Simulation summary

Compound & Space group & Case & Functional & Remark & Result \\
\hline
reconstructed amorphous HfO$_2$ with F & - & recoil ejection of O from the surface, kick along the outward normal to the O atom, which has 2 O-Hf bonds to the surface and lies 2.49 Å below the highest atom, 1.19 nm² cell at 0 K, one trajectory after a recoil of 13.32 eV & r²SCAN molecular dynamics & a learned potential made the glass & elevation of O relative to its starting height at an elapsed time of 45.45 fs 3.55 Å; elevation of O relative to its starting height at an elapsed time of 56.44 fs 4.08 Å \\
OH-terminated α-cristobalite SiO$_2$(101) with 4.9 OH nm⁻² as single silanols & - & reaction O-H* + SiHMe(OEt)2 → O-SiHMe(OEt)* + EtOH (first ligand exchange), 1.63 nm² cell & r²SCAN+rVV10 & charges from the smooth valence density & Bader charge on the reacting H atom in the transition state 0.66 e; Bader charge on the reacting Si atom in the transition state 2.98 e \\
ZnO & - & Li replacing Zn neighboring a Li interstitial, charge 0, atom: O with 2 Li at 1.95 to 1.96 Å and 3 Zn at 1.97 to 2.00 Å, 1.9 Å from the defect & r2SCAN & - & QTAIM atomic charge of O in the ground state -1.34 e; defect-induced change in the Bader charge on oxygen -0.07 e \\
4H-SiC & P63mc & B on C's site next to Mg on Si's site, on the quasi-cubic site of C and the quasi-cubic site of Si, net spin 1 μB at charge -2 and 0 μB at charge -3 & r²SCAN + one-dimensional multiphonon theory with HSE06 coupling & the pair isn't bound at some charges; one charge would lose its carrier to a band; such values missed their lab check badly, and real capture can be far faster & electron capture cross section by direct multiphonon emission at 300 K for the defect in charge state -2 9.5e-22 cm² \\
bare Al(111) & - & ordered monolayer of the carboxylic acid C13H26O2 (R-COOH → RCOO* + ½ H2, R = dodecyl), 4.84 molecules per nm², 1 per cell & r²SCAN+rVV10 on rev-vdW-DF2 geometries & this kind of calculation missed its lab check; such changes were mostly too negative; a thicker slab binds a little more weakly & work function shift relative to the uncoated surface -1.92 eV \\
substitutional Ga on an Hf site near the amorphous HfO$_2$/amorphous In$_3$GaZn$_2$O$_8$ interface & - & 2.0 Å into the amorphous HfO2 from interface 2, at a site bonded to 7 O & HISS & one site in one model; shallow levels aren't counted & lowest-formation-energy charge state with the Fermi level at the valence band edge of amorphous In$_3$GaZn$_2$O$_8$ 1 e; stable charge q with the Fermi energy at the amorphous In$_3$GaZn$_2$O$_8$ conduction-band edge -1 e \\
amorphous oxide with a metal composition of In:Ga:Zn = 1:1:2 & - & O atom (bonded to 2 Ga and 2 Zn at 1.87 to 2.29 Å), defect-free, quenched sample 8 & r2SCAN & such values missed their lab check; a learned potential made the glass & ¹⁷O quadrupolar coupling constant C_Q 3.86 MHz; electric field gradient asymmetry parameter 0.40 \\
adsorbed CoCl on the silicon-terminated (111) surface of CoSi$_2$ already bearing 3.6 N(CH$_3$)$_2$ per square nanometer & - & 1.12 nm² cell & rev-vdW-DF2 & this method missed its lab check on clean surfaces & energy of formation from Co(s), HCl(g) and H$_2$(g) -1.51 eV; shift in adsorption energy vs. the clean surface (positive if weaker) -0.34 eV \\
bare Rh(111) & - & band of the symmetric Rh-F stretch of F bonded to three Rh (one mode per cell) at the reacting site after the step MoF6 → MoF5* + F*, 1.0 nm² cell & r²SCAN+rVV10 & such values missed their lab check in r2SCAN+rVV10; the product may have lower forms & harmonic vibrational wavenumber ν̃ 376 cm-1 \\
amorphous Ga-Zn oxide (Ga:Zn = 2:1) & - & Zn atom (bonded to 3 O and 1 H; to 4 O without the defect; 1.97 Å from the defect) at an O vacancy holding two H (charge 0; as two H on metals; the missing O was bonded to 2 Ga and 1 Zn; nearest metals Ga at 2.0 Å, Zn at 2.0 Å, Ga at 2.3 Å, Ga at 3.2 Å and Ga at 3.2 Å) & HSE06 on r²SCAN geometries & such values missed their lab check; a learned potential made the glass & C_Q(⁶⁷Zn) 36.0 MHz \\
exit-channel complex of the gas-phase WF$_6$ + In(CH$_3$)$_3$ → W(CH$_3$)F$_5$ + In(CH$_3$)$_2$F ligand exchange & - & singlet & PBE0-D3(BJ)//ωB97X-D3(BJ) & not checked against measurements & relative enthalpy at 298 K (vs. separated reactants) -72.3 kJ/mol \\
N vacancy with added O near the interface of SiO2 on Si3N4 (model 2) & - & 0.0 Å into the amorphous Si3N4 from interface 1 & TASK & one site in one model; shallow levels aren't counted & lowest-formation-energy charge state with the Fermi level at the valence band edge of amorphous Si$_3$N$_4$ 1 e; stable charge q with the Fermi energy at the amorphous Si$_3$N$_4$ conduction-band edge -1 e \\
rutile (TiO$_2$) & - & Hg replacing Ti, net spin 1 μB at charge +1 and 0 μB at charge 0 & DD-r²SCAN & one charge is never the lowest (negative U); depends on the cell's size; the host also self-traps holes; from an extrapolated curve; such barriers missed their lab check, and real ones can be far lower & classical hole capture barrier at charge 0 from the configuration coordinate diagram 0.00 eV \\
TiCl$_4$(OH)(H$_2$O)²⁻ (aq) & - & octahedral, doublet & ωB97M-V/SMD//B3LYP-D4 with no outer waters & - & intrinsic atomic orbital (IAO) charge of the Ti atom 1.12 e; mean partial charge per chlorine ligand in the intrinsic atomic orbital basis -0.68 e; IAO-derived charge of the aquo ligand 0.10 e; hydroxo ligand charge q(OH) from IAO population analysis -0.49 e; maximum hydrogen IAO charge 0.415 e; unpaired spin population on the Ti atom 0.97 \\
hydrogen-passivated Si$_{0.5}$Ge$_{0.5}$(100)-2×1 surface with a single H bonded to every dimer atom & - & etch step (*Ge)(*Si)(*SiH)GeH + H(g) → (*Ge)(*Si)GeH2 + *SiH• (H• breaking the Ge-Si dimer bond, from the Ge side), at a site with one Ge that starts bonded to H at 1.54, Si at 2.40, Si at 2.46 and Ge at 2.44 Å, whose 2.46 Å bond breaks, 1.22 nm² cell & r²SCAN+rVV10 & one random arrangement of the alloy & change in zero-point energy from the separated reactants to the product 0.16 eV \\
aqueous reaction of OH⁻ and N(CH$_3$)$_4$⁺ with Si(NHSiH$_3$)(OH)$_2$-NHSiH$_3$ (a model cluster for Si3N4) that breaks the Si–N bond & - & 3 further explicit waters, etchant at 1 mol/L, its parts already together, associative path & r²SCAN-D4/SMD//B3LYP-D4 & this method missed its lab check; ωB97M-V's Si-N barriers are far below those from measured etch rates & Gibbs free energy of activation ΔG‡ at 25 °C for the greatest climb from the reactants or any previously reached minimum 56.4 kJ/mol; lg(k/s⁻¹) per bond from Eyring theory at 25 °C and c(preassociated etchant) = 1 mol/L 2.9 \\
baddeleyite (ZrO$_2$) & - & Os replacing Zr, charge -3, spin 1/2, about C1 symmetry, nucleus: O with 2 Zr at 2.03 to 2.18 Å and 1 Os at 2.09 Å, 2.09 Å from the atom with the most spin & HSE06 & this charge is never the stable one & isotropic hyperfine parameter a for ¹⁷O 2.10 MHz; electron–nuclear dipolar coupling constant T for ¹⁷O (A∥ = A$_{iso}$ + 2T) -1.18 MHz; eQV_zz/h at the ¹⁷O nucleus -2.57 MHz; asymmetry parameter η 0.29; spin density integrated over the atom's Voronoi cell 0.012 electrons; integrated p spin density inside the atomic PAW sphere 0.002 electrons \\
hexagonal Re & P6$_3$/mmc, hexagonal & freestanding nanowire (growth direction [0001], diameter 0.46 nm), 5 atoms per repeat, 300 K, current along the wire & r2SCAN & not checked against measurements; the relaxation wasn't fully converged; magnetic here, unlike the bulk, perhaps spuriously; a lower magnetic state may have been missed & ballistic conductance for a Fermi level shift of -0.2 eV 0.709 G₀; ballistic conductance for a Fermi level shift of -0.1 eV 0.360 G₀; ballistic conductance for a Fermi level shift of +0.1 eV 0.669 G₀; ballistic conductance for a Fermi level shift of +0.2 eV 2.72 G₀ \\
β-Si$_3$N$_4$(0001) surface terminated with 6.0 NH$_2$ and 6.0 NH per nm² & - & band of the bend of NH bonded to two Si (mixed with the antisymmetric Si-N stretch of NH bonded to two Si; one mode per cell) at the reacting site after the step N-H* + Hf(OMe)4 → N-Hf(OMe)3* + MeOH, 1.5 nm² cell & PBEsol & such values missed their lab check in r2SCAN+rVV10; the product may have lower forms & harmonic vibrational wavenumber ν̃ 1113 cm-1 \\
MoCl4 adsorbed on Mo(321) precovered with 7.2 CH3 per nm² & - & 1.11 nm² cell & rev-vdW-DF2 & the layer rearranges into a higher form than its reference, and a lower one may exist; an adsorbed state may be short-lived; the search may have missed a lower arrangement of the layer & shortest Mo_ads–Mo_surf distance 2.64 Å; nearest surface Mo distance from adsorbate Cl 2.42 Å; maximum Mo-Cl bond length within the adsorbate 2.58 Å \\
aqueous cleavage of the Si-O bond of SiF3-OAl(OH)3⁻ (a cluster model of a silicate of Al) by water (helped by H3PO4) & - & 3 further explicit waters, etchant at 1 mol/L, associative path & LC-ωPBE-D3(BJ)/SMD//B3LYP-D4 & this method missed its lab check; includes the metal's uptake of water; the metal may hold too few waters; forms with a further bridge, which can be much lower, were left out & relative Gibbs energy of the pre-reactive complex (25 °C, separated reactants as zero) -4.4 kJ/mol; Gibbs free energy of the first transition state (Si-O bond formation and H transfer) relative to the separated reactants at 25 °C 24.9 kJ/mol; Gibbs free energy of the first intermediate (adduct) relative to the separated reactants at 25 °C -5.4 kJ/mol; ΔG‡ of TS2 (2 H transfers) measured from the separated reactants at 25 °C 0.6 kJ/mol; Gibbs energy ΔG of the 2nd intermediate (addition complex) relative to the infinitely separated reactants at 25 °C -7.6 kJ/mol; TS3 free energy referenced to the free reactants (Si-O bond making, 25 °C) 23.3 kJ/mol \\
amorphous In-Ga oxide (In:Ga = 1:5) & - & O atom (bonded to 3 Ga; to 4 Ga without the defect; 3.03 Å from the defect) at an O vacancy (charge +2; the missing O was bonded to 3 Ga; nearest metals Ga at 2.1 Å, Ga at 2.5 Å, Ga at 2.8 Å, Ga at 3.1 Å and Ga at 3.2 Å) & HSE06 on r²SCAN geometries & such values missed their lab check; a learned potential made the glass & ¹⁷O quadrupolar coupling constant C_Q 3.96 MHz \\
free-standing (01-12)-cut membrane of corundum-structured Al$_2$O$_3$ (R-3c) comprising 8 cationic layers & - & indexed on a 4.8 × 4.8 × 13.0 Å cell, with 1 × (O replaced by 2 Cl) on each face per 24 Å² cell & PBEsol on r²SCAN+rVV10 geometries & not checked against measurements & E$_{surf}$ (mean of both faces, relative to the crystal and free HCl and H2O at 0 K) 1.3 J/m2; E$_{rel}$ (ref. bulk α corundum R-3c + free HCl + free H$_2$O, T = 0 K) 249.6 meV per cation; E$_{sub}$ per substitution of 2 Cl for one O on the pristine slab, using HCl and producing H$_2$O (negative when energetically favoured) -0.786 eV; absolute value of the vacuum-level discontinuity across the film 0.01 eV \\
Si & - & Au on a lattice site neighboring a vanadium interstitial, charge +2, spin 1, about C2v symmetry, nucleus: Si with 4 Si at 2.35 to 2.42 Å and 1 V at 2.77 Å, 2.77 Å from the atom with the most spin, mean of 4 alike & HSE06 & - & spin density integrated over the atom's Voronoi cell 0.046 electrons; s-projected spin magnetization within the atom's PAW sphere 0.001 electrons; integrated p spin density inside the atomic PAW sphere 0.017 electrons; N$_d$↑ − N$_d$↓ in the atom's PAW sphere -0.002 electrons \\
amorphous In-Ga-Zn oxide (In:Ga:Zn = 1:4:1) & - & In atom (bonded to 5 O; 3.76 Å from the defect) at interstitial H (charge -1; as H on metal; nearest metals Ga at 1.7 Å, Ga at 1.8 Å, Ga at 2.7 Å, Ga at 2.9 Å and Zn at 3.2 Å) & r2SCAN & such values missed their lab check, which had only other elements; a learned potential made the glass; usually not the lowest form at this charge & quadrupole coupling constant C_Q of ¹¹⁵In -290 MHz; electric field gradient asymmetry parameter 0.53 \\
surface reaction SiCl$_4$_ads → SiCl$_3$_ads + Cl_ads on single-crystal Ni(111) & - & - & optB88-vdW//rev-vdW-DF2 & the same calculation in rev-vdW-DF2 missed its lab check & activation barrier relative to the adsorbed reactant 0.41 eV; apparent activation energy relative to the gas-phase reactant -0.17 eV \\
reaction Al(dmap)I2* → AlI2* + dmap* on Al/Cu-terminated η2-CuAl(001) (axes b < c < a) & - & dmap: 1-dimethylamino-2-propoxide & harmonic transition-state theory on r²SCAN+rVV10//rev-vdW-DF2 & the same calculation in rev-vdW-DF2 missed its lab check on barriers & log10 of the forward rate constant in s⁻¹ at 200 °C 3.1; log10 of the forward rate constant in s⁻¹ at 300 °C 4.9; log10 of the forward rate constant in s⁻¹ at 400 °C 6.2; log10 k$_b$ (s⁻¹ per site, unit coverages) at 300 °C 9.0; log₁₀ of the surface reaction probability per collision from the gas phase at 300 °C 0.0 \\
Al(CH$_3$)$_2$ on aluminum-terminated γ-TiAl(110) with a pre-existing iodine coverage of 7.3 atoms per nm² & - & 1.37 nm² cell & r²SCAN+rVV10//rev-vdW-DF2 & the same calculation in rev-vdW-DF2 missed its lab check on clean surfaces; the surface itself rearranges; the layer rearranges into a lower form than its reference; an adsorbed state may be short-lived; the layer has a lower arrangement that the search missed; the search may have missed a lower arrangement of the layer; may include a further rebuilding of the surface; the slab's lower magnetic state isn't used & energy of formation from Al(s), CH$_4$(g) and H$_2$(g) 0.90 eV \\
gaseous PtI2 & - & 10 Pa in 100 Pa of N2 & unimolecular rate theory on CCSD(T)//PBE0-D3(BJ) & the same calculation in ωB97M-V missed its lab check on main-group rates; a large T1 diagnostic; the program warned about an electronic state; spin-orbit coupling is treated only roughly & log10 of the upper limit to the total single-step unimolecular decomposition rate in s⁻¹ at 100 °C -20.9; log10 of the upper limit to the total single-step unimolecular decomposition rate in s⁻¹ at 200 °C -14.3; log10 of the upper limit to the total single-step unimolecular decomposition rate in s⁻¹ at 300 °C -10.1; log10 of the upper limit to the total single-step unimolecular decomposition rate in s⁻¹ at 400 °C -7.2 \\
gas-phase dissociative electron attachment e⁻ + Si(CH2SiMe3)Cl3 → Si(CH2SiMe3)Cl2⁻ + Cl & - & - & CCSD(T)//ωB97X-D3(BJ) & not checked against measurements & thermochemical reaction threshold ΔE(0 K) 2.51 eV \\
thermal ALD of ruthenium films on Ru(10-15) from the amidinate precursor Ru(Me-amd)2(CO)$_2$ with O$_3$ as the second reactant & - & doses: 10 Pa for 2 s then 100 Pa for 10 s, with 5 s purges, Me-amd: N,N'-dimethylacetamidinate & a mean-field microkinetic model on r²SCAN+rVV10//rev-vdW-DF2 (worse than guessing on published processes) & this model missed its lab check; every site acts as a step edge in the model; the precursor already loosens a ligand as it lands; the model has no sink for the precursor's carbon, so any that stays limits growth; saturation is unsure, as dense layers rebuild the surface; self-limited growth & net Ru growth per cycle at 300 °C 11 atoms/nm²; net Ru growth per cycle at 400 °C 9.5 atoms/nm² \\
Ni$_2$Al$_3$(10-11) surface reaction AlH$_2$(N(CH$_3$)$_3$) → AlH$_2$ + N(CH$_3$)$_3$ (Al termination, all species adsorbed) & - & - & r²SCAN+rVV10//rev-vdW-DF2 & this method puts whole depositions too far uphill & reaction energy with each species adsorbed separately 0.02 eV \\